Simulation summary

At the DFT-PBEsol level, GeNiPtSi (010) [Pmc21] (5.9 Å slab) shows an average nearest-neighbour interatomic distance of 2.324 Å, a vertical distance between the film's topmost and bottommost nuclei of 4.367 Å and a separation of the closest pair of atoms of 2.288 Å.
At the PBE+D3(BJ) level, a two-dimensional crystal of BrInO [Pmmn] (1-layer-thick film) shows an average nearest-neighbour interatomic distance of 2.330 Å, a thickness between the outermost atoms of 5.957 Å, an a of 3.652 Å and a unit cell dimension b of 4.082 Å.
According to DFT-PBEsol, a film with its surfaces parallel to the (001) planes of TeYb (~12 Å thick, outermost Yb replaced by Cd) has an average nearest-neighbour interatomic distance of 3.055 Å, a thickness between the outermost atoms of 9.557 Å and a minimum distance d_min from a substitution site to any atom in the rest of the slab of 3.055 Å.
According to DFT-PBE, a (001) slab of low cristobalite (O2Si) (7.1 Å slab) has an average nearest-neighbour interatomic distance of 1.589 Å, a vertical distance between the film's topmost and bottommost nuclei of 6.306 Å and a separation of the closest pair of atoms of 1.527 Å.
According to DFT-PBEsol, the (100) surface of Ga2AlP3 [I-4m2] (7.7 Å film) has an average nearest-neighbour interatomic distance of 2.332 Å, a vertical distance between the film's topmost and bottommost nuclei of 6.243 Å and a separation of the closest pair of atoms of 2.317 Å.
At the DFT-PBEsol level, CoRh (10-10) [P63/mmc] (6.8 Å slab) shows an average nearest-neighbour interatomic distance of 2.494 Å, a vertical distance between the film's topmost and bottommost nuclei of 5.513 Å and a separation of the closest pair of atoms of 2.405 Å.
According to DFT-PBEsol, a two-dimensional crystal of As4I4Ir3Rh has an average nearest-neighbour interatomic distance of 2.537 Å, a thickness between the outermost atoms of 2.891 Å, an a of 7.540 Å, an average distance between Rh and its 3 nearest neighbours of 2.421 Å and an average distance between Ir and its 3 nearest neighbours of 2.409 Å.
At the DFT-PBEsol level, ordered Sc0.5Al0.5N (110) [P4/mmm] (8.6 Å slab) shows an average nearest-neighbour interatomic distance of 2.065 Å, a vertical distance between the film's topmost and bottommost nuclei of 6.553 Å and a separation of the closest pair of atoms of 1.969 Å.
At the DFT-PBEsol level, O2Ti (001) [Pnma] (9.0 Å slab) shows an average nearest-neighbour interatomic distance of 1.838 Å, a vertical distance between the film's topmost and bottommost nuclei of 7.738 Å and a separation of the closest pair of atoms of 1.784 Å.
At the DFT-PBEsol level, IrPtSi2 (010) [P21/m] (3.6 Å slab) shows an average nearest-neighbour interatomic distance of 2.350 Å, a vertical distance between the film's topmost and bottommost nuclei of 2.426 Å and a separation of the closest pair of atoms of 2.340 Å.
At the DFT-PBEsol level, the (010) surface of Ga4P2AsSb [Cm] (4.0 Å film) shows an average nearest-neighbour interatomic distance of 2.350 Å, a vertical distance between the film's topmost and bottommost nuclei of 3.186 Å and a separation of the closest pair of atoms of 2.289 Å.
According to DFT (LDA), a sheet of Hf2Se3S has an average nearest-neighbour interatomic distance of 2.588 Å, a thickness between the outermost atoms of 3.166 Å, an a of 7.315 Å, an average distance between S and its 3 nearest neighbours of 2.521 Å and an average distance between Se and its 3 nearest neighbours of 2.639 Å.